Computed values

Mn3Fe (#71)
functional: r2SCAN
photon-energy span of the hyperbolic band: 0.00 eV
CIE 1976 a,b chroma: 6
CIE L*: 83
CIELAB a*: -2
b* value: 6
minimum principal-axis plasma energy ħω_p,min: 2.54 eV

Sc3Sb2Se (#71)
functional: r²SCAN+rVV10
photon-energy span of the hyperbolic band: 0.00 eV
CIE 1976 a,b chroma: 1
CIE L*: 68.7
CIELAB a*: 0.00
b* value: -1
minimum principal-axis plasma energy ħω_p,min: 3.57 eV

NbVW2 (#71)
functional: r2SCAN
photon-energy span of the hyperbolic band: 0.00 eV
CIE 1976 a,b chroma: 3
CIE L*: 80.2
CIELAB a*: 2
b* value: 2
minimum principal-axis plasma energy ħω_p,min: 6.68 eV

Hf2Ta2C3 (C2/m)
functional: r2SCAN
photon-energy span of the hyperbolic band: 0.00 eV
CIE 1976 a,b chroma: 4
CIE L*: 73
CIELAB a*: 1
b* value: 4.3
minimum principal-axis plasma energy ħω_p,min: 3.44 eV